Simulation summary

Crystal  Symmetry  System  Functional  Remark  Result
the reaction Al(CH3CH(CH2)CH3)2(Cp)* → Al(CH3CH(CH2)CH3)2* + (Cp)* on Al/Cu-terminated η2-CuAl(001) (axes b < c < a)  -  -  harmonic transition-state theory on RPBE//rev-vdW-DF2  an adsorbate's ring lies on the surface, and has nearly left its metal; the reactant is unbound in this method, so this means little  200 °C forward rate constant, log10(k/s⁻¹) 13.0; 300 °C forward rate constant, log10(k/s⁻¹) 13.1; 400 °C forward rate constant, log10(k/s⁻¹) 13.1
Ta substitutional for W at the C11b WSi₂ (211) twin boundary  -  one solute per 0.85 nm² of boundary area  RPBE  not checked against measurements  Rice-Wang ΔW_sep per solute, most favorable free-surface site on either side of the fracture (< 0 embrittling) 0.22 eV
Ta₄N₃  I4/mmm  Sb_Ta, B1-derived structure with ordered vacancies, energetically preferred inequivalent site  PBEsol on r²SCAN geometries  not checked against measurements  solution energy of Sb relative to bulk Sb and bulk Ta 4.72 eV
reconstructed variant of F-bearing amorphous SiO₂  -  one impact of a neutral 25 eV H atom, impacting along the normal, in-plane distances 0.56 Å from F (1.4 Å below the top) and 0.92 Å from Si (2.3 Å below the top), at 0 K, when the force on the projectile peaks  PBEsol on r²SCAN geometries  not checked against measurements; one trajectory, not a mean; a learned potential made the glass  potential energy with respect to the substrate at rest and the projectile at infinite separation 19.75 eV
N vacancy decorated with 2 H atoms in the interfacial region of Si₃N₄ on the polar faces of GaN  -  1.4 Å from the Si₃N₄/Ga-face GaN(0001) interface (interface 1), on the GaN side  TASK  one site in one model; its depth differs with its charge; the same calculation in HSE06 missed its lab check  E_t − E_v (+1/-1), GaN 2.99 eV
amorphous Al2O3 with 7.2 OH per nm²  -  Hf atom (bonded to 4 O, and to 2 O of the surface) of intact adsorbed Hf(OtBu)4, coverage 0.45 per nm²  r²SCAN+rVV10  one small patch, and a learned potential made the glass; the surface is metastable, as it has a lower form; partly dissociated, with a bond stretched by over 18%; a bond of the surface opens  Hf-O bond length (min) 1.94 Å; largest bonded Hf–O distance 2.33 Å; minimum Hf–O bond distance to the substrate 2.33 Å; d_max(Hf–O_surf) 2.60 Å; vertical distance above the highest heavy atom of the adsorbate-free surface 0.8 Å
wurtzite GaN  P63mc  Ag on Ga's site, charge +1, spin 3/2, about C3v symmetry, nucleus: Ga with 4 N at 1.94 to 1.95 Å, 5.52 Å from the atom with the most spin, mean of 3 alike  DD-PBE0 on HSE06 geometries  the isotropic part lacks core polarization  gallium-69 contact hyperfine constant -3.14 MHz; anisotropic part (A∥ − a_iso)/2 of the ⁶⁹Ga hyperfine interaction 0.15 MHz
C  Fd-3m  Ni on C's site, charge -1, spin 3/2, about Td symmetry, nucleus: Ni with 4 C at 1.77 Å, part of the defect and with the most spin  DD-PBE0 on HSE06 geometries  -  spin density integrated over the atom's Voronoi cell 1.387 electrons
adsorbate-free β-Si₃N₄(0001)  -  O atom (bonded to C; O-C 1.14 Å; one of 2 alike) of intact adsorbed dicobalt hexacarbonyl tert-butylacetylene, 0.67 nm⁻² coverage  r²SCAN ΔSCF on r²SCAN+rVV10 geometries  its lab check passed, but had no case like this; the surface is metastable, as it has a lower form; partly dissociated, with a bond stretched by over 18%; at best metastable, as a reacted form is lower; a bond of the surface opens; less sure, as electrons probably drifted into a level that the hole pulls down  O 1s binding energy (referenced to the vacuum level of the adsorbate-free surface, calibrated to one measured line) 538.97 eV
gas-phase reaction WO₂ClI + HI → WO₂I₂ + HCl  -  -  PBE0-D3(BJ)//ωB97X-D3(BJ)  the same calculation in ωB97M-V missed its lab check on transition metals' reaction enthalpies  Δ_rH(298 K) 1.4 kJ mol⁻¹
(001)-oriented polar orthorhombic Hf₀.₅Zr₀.₅O₂ (space group Pca2_1) between short-circuited titanium-terminated TiN(111) electrodes  -  8-cation-layer single-domain film, chemically ordered alloy, rock-salt TiN electrodes strained to match it, abrupt interfaces, polarization relative to cubic fluorite, N-enriched top interface (1/2 atom added per outermost cation), polarized toward the top electrode  RPBE on r²SCAN+rVV10 geometries  the same calculation in HSE06 missed its lab check; a band edge is near the Fermi level in r2SCAN+rVV10, so carriers may spill into the film; electrons in the film probably pin an interface's barrier  Φ_n (P pointing toward the interface) 0.22 eV
breakdown of Ti(C₆H₆)₂ already adsorbed on Si/Ti-terminated Ti₅Si₃(0001) into Ti(C₆H₆)* and C₆H₆*  -  -  RPBE//rev-vdW-DF2  this method puts whole depositions too far uphill; the program warned about an electronic state  reaction energy at infinite separation of the adsorbed species -1.17 eV